Calculated properties

GaSc4N5 (space group C2/m); DFT (PBE); K0: 197 GPa
GeSSe (space group P3m1); RPBE+D3; K0: 35 GPa
Hf3ZrO8 (space group P-1); SevenNet-l3i5 (machine-learned potential); K0: 170 GPa
Be2MgN2 (space group P-3m1); DFT (LDA); K0: 205 GPa
Li3PO4 (space group I4/mmm); SevenNet-0 (machine-learned potential); K0: 95 GPa
Sn (space group Pm-3m); DFT (PBE); K0: 47 GPa; vs measured: Sn (I41/amd): bulk modulus = 56.82 GPa (diamond anvil XRD)
PbMgLi2 (space group Fm-3m); DFT (LDA); K0: 37 GPa
MgGeN2 (space group P3m1); DFT (PBE); K0: 128 GPa
Cd5SnO6 (space group P31m); MACE-MPA-0 (machine-learned potential); K0: 83 GPa
InCu7O4 (space group C2/m); DFT (PBEsol); K0: 90 GPa
Ti3SiS8 (space group C2/m); GFN1-xTB (tight binding); K0: 67 GPa
In6Sb5Bi (space group P-4m2); PET-OMAD-S (machine-learned potential); K0: 44 GPa
Hg5S3Se2 (space group I-4m2), fixed Cd5S3Se2 cell; Stillinger-Weber (force field); K0: 64 GPa
Bi4AsO4I (space group C2/m); MACE-MPA-0 (machine-learned potential); K0: 43 GPa
CuPtTi2 (space group P4/mmm); PET-OMat-S (machine-learned potential); K0: 153 GPa
NbAlSr2O6 (space group P4/mmm); SevenNet-l3i5 (machine-learned potential); K0: 162 GPa